DFT results

With r2SCAN meta-GGA, we obtain for trigonal CdSe$_{2}$Te$_{4}$Zn$_{5}$ [P3m1] a mass per unit volume of 5.548 g/cm3, a mean nearest-neighbor separation of 2.577 Å, a cell parameter a of 4.258 Å, a cell length c of 21.11 Å and an average distance from the Cd site to its 4 nearest neighbors of 2.772 Å.
Calculations on Co6PtNi2 [P-3m1] with DFT (PBEsol) yield a mass per unit volume of 11.03 g/cm3, a mean nearest-neighbor separation of 2.435 Å, a cell parameter a of 2.522 Å, a cell length c of 18.21 Å and an average distance from the Co site to its 12 nearest neighbors of 2.497 Å.
With DFT (PBEsol), we obtain for orthorhombic S$_{2}$Sr [Pnma] a mass per unit volume of 3.157 g/cm3, a mean nearest-neighbor separation of 2.426 Å, a cell parameter a of 10.89 Å, a length of lattice vector b of 5.646 Å, a cell length c of 5.193 Å and a mean distance between the S site and its first-shell neighbors of 2.129 Å.
With r2SCAN meta-GGA, we obtain for FeRu5Si4 [P4/mmm] (remark: not the ground state) a mass per unit volume of 8.937 g/cm3, a mean nearest-neighbor separation of 2.500 Å, a cell parameter a of 2.919 Å, a cell length c of 14.69 Å and an average distance from the Fe site to its 14 nearest neighbors of 2.738 Å.
With HSE06 hybrid DFT, we obtain for monoclinic BaLaNbO$_{6}$Sr [Cm] a mass per unit volume of 5.908 g/cm3, a mean nearest-neighbor separation of 2.149 Å, a cell parameter a of 10.33 Å, a length of lattice vector b of 6.025 Å, a cell length c of 6.070 Å and a lattice angle β of the conventional cell of 124.7 °.
With r2SCAN+rVV10, we obtain for Ti3Te4 [R-3m] a mass per unit volume of 5.991 g/cm3, a mean nearest-neighbor separation of 2.720 Å, a cell parameter a of 3.717 Å, a cell length c of 45.46 Å and an average distance from the Ti site to its 6 nearest neighbors of 2.820 Å.
Calculations on tetragonal Al$_{3}$In$_{2}$N$_{7}$Sc$_{2}$ [I4/mmm] with r2SCAN meta-GGA yield a mass per unit volume of 5.559 g/cm3, a mean nearest-neighbor separation of 2.057 Å, a cell parameter a of 3.135 Å, a cell length c of 30.31 Å and an average distance from the Al site to its 6 nearest neighbors of 2.147 Å.
With DFT (PBEsol), we obtain for rock-salt FRb [Fm$\bar{3}$m] (uniaxial [001] strain of -1%) a mass per unit volume of 3.956 g/cm3, a mean nearest-neighbor separation of 2.776 Å, a smallest first-neighbour distance of rubidium of 2.776 Å, a distance from rubidium to the furthest atom in its first coordination sphere of 2.810 Å and an average transverse strain of 0.191 %. Experimentally, unstrained FRb (rock salt, Fm-3m) has a density of 3.843 g/cm³ (polycrystal).